Within BLYP, ordered In0.5Al1.5O3 [R3] is found to have an atomic volume of 10.0 Å3/atom.